First-principles data

Q: What does r²SCAN give for B₂H₆Ra (R3m, #160)?
A: The calculated bandgap is 4.2 eV.